DFT results

| Compound | Symmetry | Method | Result |
|---|---|---|---|
| rhombohedral GeAs2Se4 | R-3m | HSE06 with spin-orbit coupling | inversion energy by HSE06 (negative if inverted) 0.52 eV; band gap by HSE06 with spin-orbit coupling 0.52 eV; topological band gap by HSE06 0.00 eV |
| rhombohedral GaGeS | R-3m | HSE06 with spin-orbit coupling | inversion energy by HSE06 (negative if inverted) 0.58 eV; band gap by HSE06 with spin-orbit coupling 0.58 eV; topological band gap by HSE06 0.00 eV |
| half-Heusler YPdSb | - | HSE06 with spin-orbit coupling | inversion energy by HSE06 (negative if inverted) 1.12 eV; band gap by HSE06 with spin-orbit coupling 0.33 eV; topological band gap by HSE06 0.00 eV |
| trigonal GeAs4Te7 | P-3m1 | HSE06 with spin-orbit coupling | inversion energy by HSE06 (negative if inverted) 0.00 eV; band gap by HSE06 with spin-orbit coupling 0.00 eV; topological band gap by HSE06 0.00 eV |
| orthorhombic FeB2 | Pnma | HSE06 with spin-orbit coupling | inversion energy by HSE06 (negative if inverted) 1.39 eV; band gap by HSE06 with spin-orbit coupling 1.17 eV; topological band gap by HSE06 0.00 eV |
| orthorhombic LiAuS | Fddd | HSE06 with spin-orbit coupling | inversion energy by HSE06 (negative if inverted) 1.85 eV; band gap by HSE06 with spin-orbit coupling 1.85 eV; topological band gap by HSE06 0.00 eV |
| rhombohedral GaGeSe | R-3m | HSE06 with spin-orbit coupling | inversion energy by HSE06 (negative if inverted) 0.76 eV; band gap by HSE06 with spin-orbit coupling 0.76 eV; topological band gap by HSE06 0.00 eV |
| 2H-WSe2 | - | HSE06 with spin-orbit coupling | inversion energy by HSE06 (negative if inverted) 1.72 eV; band gap by HSE06 with spin-orbit coupling 1.37 eV; topological band gap by HSE06 0.00 eV |
| ZrSe3 | P21/m | HSE06 with spin-orbit coupling | inversion energy by HSE06 (negative if inverted) 1.10 eV; band gap by HSE06 with spin-orbit coupling 0.52 eV; topological band gap by HSE06 0.00 eV |
| orthorhombic Na2AuBi | Cmcm | HSE06 with spin-orbit coupling | inversion energy by HSE06 (negative if inverted) 0.47 eV; band gap by HSE06 with spin-orbit coupling 0.44 eV; topological band gap by HSE06 0.00 eV |
| tetragonal Ga2PbTe | I-42d | HSE06 with spin-orbit coupling | inversion energy by HSE06 (negative if inverted) -0.84 eV |
| rhombohedral Ge2Se3 | R-3m | HSE06 with spin-orbit coupling | inversion energy by HSE06 (negative if inverted) -0.10 eV; band gap by HSE06 with spin-orbit coupling 0.00 eV; topological band gap by HSE06 0.00 eV |
| rhombohedral Bi2GeTe4 | R-3m | HSE06 with spin-orbit coupling | inversion energy by HSE06 (negative if inverted) -0.24 eV |
| tetragonal Bi2O2Se | I4/mmm | HSE06 with spin-orbit coupling | inversion energy by HSE06 (negative if inverted) 1.62 eV; band gap by HSE06 with spin-orbit coupling 0.85 eV; topological band gap by HSE06 0.00 eV |